* SrBr2 (space group Pca21): r2SCAN maximum thickness-mode coupling k_t² for longitudinal bulk acoustic waves 8.1 %, maximum longitudinal piezoelectric strain coefficient 13.1 pC/N, e$_{33}$,max 0.50 C/m2, max. clamped-film piezoelectric constant e31,f 0.17 C/m2, largest g$_{33}$ over all crystal orientations 165.2 mV m/N, largest ratio of the squared effective piezoelectric coefficient e$_{31}$,f to the absolute permittivity 0.4 GPa
* CsPbClF$_{2}$ (space group I4mm): r2SCAN+rVV10 maximum thickness-mode coupling k_t² for longitudinal bulk acoustic waves 7.3 %, maximum longitudinal piezoelectric strain coefficient 28.5 pC/N, e$_{33}$,max 0.70 C/m2, largest g$_{33}$ over all crystal orientations 187.7 mV m/N, hydrostatic piezoelectric coefficient d$_{h}$ 4.7 pC/N, largest shear piezoelectric strain constant 71.6 pC/N
* LiGaCl$_{4}$ (lithium gallium chloride) (space group I-4): r2SCAN+rVV10 maximum thickness-mode coupling k_t² for longitudinal bulk acoustic waves 2.0 %, maximum longitudinal piezoelectric strain coefficient 9.4 pC/N, e$_{33}$,max 0.13 C/m2, max. clamped-film piezoelectric constant e31,f 0.14 C/m2, largest g$_{33}$ over all crystal orientations 244.2 mV m/N, largest ratio of the squared effective piezoelectric coefficient e$_{31}$,f to the absolute permittivity 0.5 GPa
* Na2ZnSiS4 (space group I-4): r2SCAN maximum thickness-mode coupling k_t² for longitudinal bulk acoustic waves 6.8 %, e$_{33}$,max 0.60 C/m2, max. clamped-film piezoelectric constant e31,f 1.59 C/m2, hydrostatic piezoelectric coefficient d$_{h}$ 0.0 pC/N
* ferroelectric LiTaO$_{3}$ (space group R3c): r2SCAN maximum thickness-mode coupling k_t² for longitudinal bulk acoustic waves 14.3 %, maximum longitudinal piezoelectric strain coefficient 17.6 pC/N, e$_{33}$,max 3.78 C/m2, max. clamped-film piezoelectric constant e31,f 2.83 C/m2, largest g$_{33}$ over all crystal orientations 41.2 mV m/N, largest ratio of the squared effective piezoelectric coefficient e$_{31}$,f to the absolute permittivity 22.7 GPa
* Ba$_{2}$CaBr$_{6}$ (barium calcium bromide) (space group P-62m): r2SCAN+rVV10 maximum thickness-mode coupling k_t² for longitudinal bulk acoustic waves 4.8 %, maximum longitudinal piezoelectric strain coefficient 18.9 pC/N, e$_{33}$,max 0.53 C/m2, largest g$_{33}$ over all crystal orientations 161.9 mV m/N, hydrostatic piezoelectric coefficient d$_{h}$ 0.0 pC/N, largest shear piezoelectric strain constant 37.9 pC/N
* Na$_{3}$(SeO$_{4}$)F (space group P-43m): r2SCAN maximum thickness-mode coupling k_t² for longitudinal bulk acoustic waves 14.7 %, maximum longitudinal piezoelectric strain coefficient 24.7 pC/N, e$_{33}$,max 0.85 C/m2, largest g$_{33}$ over all crystal orientations 271.2 mV m/N, hydrostatic piezoelectric coefficient d$_{h}$ 0.0 pC/N, largest shear piezoelectric strain constant 42.8 pC/N
* NaLi$_{3}$I$_{4}$ (sodium lithium iodide) (space group Pmn2$_{1}$): r2SCAN+rVV10 maximum thickness-mode coupling k_t² for longitudinal bulk acoustic waves 7.2 %, maximum longitudinal piezoelectric strain coefficient 30.7 pC/N, e$_{33}$,max 0.26 C/m2, max. clamped-film piezoelectric constant e31,f 0.29 C/m2, largest g$_{33}$ over all crystal orientations 569.0 mV m/N, largest ratio of the squared effective piezoelectric coefficient e$_{31}$,f to the absolute permittivity 1.9 GPa
* BiAlO$_{3}$ (bismuth aluminum oxide) (space group R3m): r2SCAN maximum thickness-mode coupling k_t² for longitudinal bulk acoustic waves 36.1 %, maximum longitudinal piezoelectric strain coefficient 89.8 pC/N, e$_{33}$,max 5.19 C/m2, largest g$_{33}$ over all crystal orientations 112.1 mV m/N, hydrostatic piezoelectric coefficient d$_{h}$ 18.5 pC/N, largest shear piezoelectric strain constant 185.4 pC/N
* NaAlSiO$_{4}$ (space group I-4): r2SCAN maximum thickness-mode coupling k_t² for longitudinal bulk acoustic waves 6.8 %, maximum longitudinal piezoelectric strain coefficient 8.4 pC/N, e$_{33}$,max 0.62 C/m2, max. clamped-film piezoelectric constant e31,f 0.98 C/m2, largest g$_{33}$ over all crystal orientations 145.3 mV m/N, largest ratio of the squared effective piezoelectric coefficient e$_{31}$,f to the absolute permittivity 14.9 GPa
* Li5H4F (space group R3m): r2SCAN maximum thickness-mode coupling k_t² for longitudinal bulk acoustic waves 19.7 %, maximum longitudinal piezoelectric strain coefficient 25.5 pC/N, e$_{33}$,max 0.82 C/m2, max. clamped-film piezoelectric constant e31,f 0.72 C/m2, largest g$_{33}$ over all crystal orientations 301.3 mV m/N, largest ratio of the squared effective piezoelectric coefficient e$_{31}$,f to the absolute permittivity 7.6 GPa
* NaLiZnBr$_{4}$ (sodium lithium zinc bromide) (space group Pc): r2SCAN+rVV10 maximum thickness-mode coupling k_t² for longitudinal bulk acoustic waves 14.5 %, e$_{33}$,max 0.37 C/m2, max. clamped-film piezoelectric constant e31,f 0.41 C/m2, largest ratio of the squared effective piezoelectric coefficient e$_{31}$,f to the absolute permittivity 3.3 GPa, hydrostatic piezoelectric coefficient d$_{h}$ 1.0 pC/N, maximum thickness-shear electromechanical coupling coefficient k² 34.3 %
* KSrF3 (space group R3c): r2SCAN maximum thickness-mode coupling k_t² for longitudinal bulk acoustic waves 0.2 %, maximum longitudinal piezoelectric strain coefficient 6.1 pC/N, e$_{33}$,max 0.07 C/m2, max. clamped-film piezoelectric constant e31,f 0.21 C/m2, largest g$_{33}$ over all crystal orientations 101.4 mV m/N, largest ratio of the squared effective piezoelectric coefficient e$_{31}$,f to the absolute permittivity 0.7 GPa
* Na$_{2}$Sr$_{2}$Ti$_{4}$VSi$_{2}$O$_{16}$(PO$_{4}$) (space group C2): r2SCAN maximum thickness-mode coupling k_t² for longitudinal bulk acoustic waves 3.7 %, e$_{33}$,max 1.04 C/m2, max. clamped-film piezoelectric constant e31,f 2.63 C/m2, largest g$_{33}$ over all crystal orientations 57.0 mV m/N, largest ratio of the squared effective piezoelectric coefficient e$_{31}$,f to the absolute permittivity 8.2 GPa, hydrostatic piezoelectric coefficient d$_{h}$ 4.3 pC/N
* K2(IO3)(NO3) (space group R3): r2SCAN maximum thickness-mode coupling k_t² for longitudinal bulk acoustic waves 37.1 %, e$_{33}$,max 0.53 C/m2, max. clamped-film piezoelectric constant e31,f 0.30 C/m2, largest ratio of the squared effective piezoelectric coefficient e$_{31}$,f to the absolute permittivity 1.5 GPa, hydrostatic piezoelectric coefficient d$_{h}$ 51.6 pC/N, minimum principal piezoelectric strain coefficient for a field along the polar axis -6.4 pC/N
* CsNaLi3Cl5 (space group Pmc21): r2SCAN maximum thickness-mode coupling k_t² for longitudinal bulk acoustic waves 0.2 %, maximum longitudinal piezoelectric strain coefficient 3.9 pC/N, e$_{33}$,max 0.06 C/m2, max. clamped-film piezoelectric constant e31,f 0.09 C/m2, largest g$_{33}$ over all crystal orientations 83.5 mV m/N, largest ratio of the squared effective piezoelectric coefficient e$_{31}$,f to the absolute permittivity 0.2 GPa
* hexagonal BiPO$_{4}$ (space group P3$_{1}$21): r2SCAN maximum thickness-mode coupling k_t² for longitudinal bulk acoustic waves 9.2 %, maximum longitudinal piezoelectric strain coefficient 20.5 pC/N, e$_{33}$,max 1.45 C/m2, max. clamped-film piezoelectric constant e31,f 1.93 C/m2, largest g$_{33}$ over all crystal orientations 82.2 mV m/N, largest ratio of the squared effective piezoelectric coefficient e$_{31}$,f to the absolute permittivity 17.8 GPa
* Ca2ScVO6 (space group R3): r2SCAN maximum thickness-mode coupling k_t² for longitudinal bulk acoustic waves 25.5 %, maximum longitudinal piezoelectric strain coefficient 33.6 pC/N, e$_{33}$,max 4.76 C/m2, max. clamped-film piezoelectric constant e31,f 3.53 C/m2, largest g$_{33}$ over all crystal orientations 63.4 mV m/N, largest ratio of the squared effective piezoelectric coefficient e$_{31}$,f to the absolute permittivity 25.3 GPa
* ferroelectric KH$_{2}$PO$_{4}$: r2SCAN maximum thickness-mode coupling k_t² for longitudinal bulk acoustic waves 0.2 %, maximum longitudinal piezoelectric strain coefficient 2.1 pC/N, e$_{33}$,max 0.08 C/m2, max. clamped-film piezoelectric constant e31,f 0.11 C/m2, largest g$_{33}$ over all crystal orientations 52.0 mV m/N, largest ratio of the squared effective piezoelectric coefficient e$_{31}$,f to the absolute permittivity 0.3 GPa
* NaLi$_{4}$I$_{5}$ (sodium lithium iodide) (space group Cmc2$_{1}$): r2SCAN+rVV10 maximum thickness-mode coupling k_t² for longitudinal bulk acoustic waves 8.9 %, maximum longitudinal piezoelectric strain coefficient 32.5 pC/N, e$_{33}$,max 0.30 C/m2, max. clamped-film piezoelectric constant e31,f 0.32 C/m2, largest g$_{33}$ over all crystal orientations 574.0 mV m/N, largest ratio of the squared effective piezoelectric coefficient e$_{31}$,f to the absolute permittivity 2.1 GPa
* Ba3Ti3O6(BO3)2 (space group P31m): r2SCAN maximum thickness-mode coupling k_t² for longitudinal bulk acoustic waves 37.0 %, maximum longitudinal piezoelectric strain coefficient 47.3 pC/N, e$_{33}$,max 3.75 C/m2, max. clamped-film piezoelectric constant e31,f 2.57 C/m2, largest g$_{33}$ over all crystal orientations 127.6 mV m/N, largest ratio of the squared effective piezoelectric coefficient e$_{31}$,f to the absolute permittivity 20.5 GPa
* zinc-blende LiF: r2SCAN+rVV10 maximum thickness-mode coupling k_t² for longitudinal bulk acoustic waves 8.9 %, maximum longitudinal piezoelectric strain coefficient 8.4 pC/N, e$_{33}$,max 0.62 C/m2, largest g$_{33}$ over all crystal orientations 193.4 mV m/N, hydrostatic piezoelectric coefficient d$_{h}$ 0.0 pC/N, largest shear piezoelectric strain constant 14.6 pC/N
* NaCaLaN$_{2}$ (sodium calcium lanthanum nitride) (space group P3m1): r2SCAN+rVV10 maximum thickness-mode coupling k_t² for longitudinal bulk acoustic waves 12.2 %, maximum longitudinal piezoelectric strain coefficient 54.4 pC/N, e$_{33}$,max 2.38 C/m2, max. clamped-film piezoelectric constant e31,f 3.59 C/m2, largest g$_{33}$ over all crystal orientations 104.6 mV m/N, largest ratio of the squared effective piezoelectric coefficient e$_{31}$,f to the absolute permittivity 25.5 GPa
* BaGa$_{2}$GeS$_{6}$ (space group P1): r2SCAN+rVV10 maximum thickness-mode coupling k_t² for longitudinal bulk acoustic waves 3.3 %, maximum longitudinal piezoelectric strain coefficient 13.8 pC/N, e$_{33}$,max 0.57 C/m2, largest g$_{33}$ over all crystal orientations 124.6 mV m/N, hydrostatic piezoelectric coefficient d$_{h}$ 3.8 pC/N, largest shear piezoelectric strain constant 26.2 pC/N